First-principles data

crystal & symmetry & theory & formation enthalpy [eV per atom] \\
\hline
ScGe2GaSe5 & P3m1 & LDA & -0.68 \\